amorphous In-Ga-Zn-O (In:Ga:Zn = 1:2:1), O atom (bonded to 2 In and 1 Ga; 3.00 Å from the defect) at an O vacancy (charge +2; the missing O was bonded to 2 In and 1 Ga; nearest metals Ga at 2.4 Å, In at 2.4 Å, In at 2.4 Å, Zn at 3.0 Å and In at 3.6 Å)
functional: LAK on r2SCAN geometries
remark: such values missed their lab check; a learned potential made the glass
¹⁷O QCC (C_Q): 5.93 MHz

Al8Mo3 (C2/m), interstitial N next to a vacancy of Mo, vacancy on the 2a Mo site, cell with β = 101°
functional: r2SCAN meta-GGA
remark: not checked against measurements
formation energy above that of the most favorable N site, at the Al-rich extreme where the formation energy of a native defect falls to zero: 0.23 eV
formation energy above that of the most favorable N site, at the Mo-rich extreme where the formation energy of a native defect falls to zero: 2.70 eV
formation energy relative to the most stable N site, at the midpoint of the chemical potential range: 1.32 eV

HCHO* → HCO* + H* on Ru(0001) at a TMM precoverage of 2.9 nm⁻², 1.02 nm² cell, tmm: trimethylenemethane
functional: harmonic transition-state theory on r2SCAN+rVV10//rev-vdW-DF2
remark: the same calculation in rev-vdW-DF2 missed its lab check on clean surfaces' barriers
log10(kf/s⁻¹) at 200 °C: 11.8
log10(kf/s⁻¹) at 300 °C: 12.0
log10(kf/s⁻¹) at 400 °C: 12.2

single Zn adatom at an A step (with a square microfacet) of Ir(111)
functional: transition-state theory on RPBE with r2SCAN+rVV10's prefactor
remark: the same calculation in r2SCAN+rVV10 missed its lab check on barriers; only a scale, as the barrier is under 3 kT
jump rate per path over the step edge to the lower terrace at 25 °C: 9.3e+11 s⁻¹
jump rate per path over the step edge to the lower terrace at 100 °C: 1.1e+12 s⁻¹
jump rate per path over the step edge to the lower terrace at 250 °C: 1.3e+12 s⁻¹
jump rate per path over the step edge to the lower terrace at 400 °C: 1.4e+12 s⁻¹

gallium arsenide (GaAs) (No. 216), ordered Sb-for-As substitution (1 per 8 As sites), electrically neutral F-43m cell of Ga8As7Sb, tensile test along [111], fully relaxed apart from the imposed strain
functional: r2SCAN meta-GGA
remark: on a k-mesh that may miss the band edges
calculated HOMO–LUMO gap under 12.5% tensile strain (zero if the dopant introduces carriers): 0.00 eV
calculated HOMO–LUMO gap under 15% tensile strain (zero if the dopant introduces carriers): 0.00 eV
calculated HOMO–LUMO gap under 16.2% tensile strain (zero if the dopant introduces carriers): 0.00 eV
calculated HOMO–LUMO gap under 17.5% tensile strain (zero if the dopant introduces carriers): 0.00 eV

Si adatom on W(211)
functional: transition-state theory on RPBE with PBEsol's prefactor
remark: the same calculation in r2SCAN+rVV10 missed its lab check on barriers; the prefactor is assumed, and may be tenfold off
rate constant kex(25 °C) per path for exchange with a surface atom: 2.8e-25 s⁻¹
rate constant kex(100 °C) per path for exchange with a surface atom: 8.6e-18 s⁻¹
rate constant kex(250 °C) per path for exchange with a surface atom: 2.9e-09 s⁻¹
rate constant kex(400 °C) per path for exchange with a surface atom: 0.00016 s⁻¹

IrF6 adsorbed on Al/Ir-terminated IrAl(110) precovered with 7.8 H per nm², 1.02 nm² cell
functional: rev-vdW-DF2
remark: this method missed its lab check on clean surfaces; the layer rearranges into a higher form than its reference, and a lower one may exist; an adsorbed state may be short-lived
Ead (negative = bound): -4.27 eV

Ni(dmap)2 adsorbed on Al/Ni-terminated NiAl(110) precovered with 1.8 dmap per nm², 1.64 nm² cell, dmap: 1-dimethylamino-2-propoxide
functional: r2SCAN+rVV10//rev-vdW-DF2
remark: the same calculation in rev-vdW-DF2 missed its lab check on clean surfaces; the search may have missed a lower arrangement of the layer
Ead (negative = bound): -0.86 eV